Simulation summary

LaTeCl (No. 129) (-3.6% uniaxial strain along [110]) was studied in PBE0, where its calculated Eg (direct) equals 1.687 eV.
V3Ta3N4 (No. 99) was studied in GGA-PBE, where its D(E) averaged from about 0.2 eV below to about 0.2 eV above EF equals 0.479 states/eV per atom.
Within LDA (VWN), a sheet of Fe2PCl (-1% uniaxial strain along a shortest lattice vector) (remark: doubtful: the cells may differ in a second way, such as a distortion that only some of them made, so their differences needn't come from the stated change) is found to have a D(E) averaged from about 0.2 eV below to about 0.2 eV above EF of 0.813 states/eV per atom, a spin polarisation of the electronic states near the Fermi level of -17.89 % and a maximum local spin moment of 2.024 μB.
SiBr4 (P21/c) was studied in rev-vdW-DF2, where its hole effective mass mh* harmonically averaged over directions equals 2.682 m_0.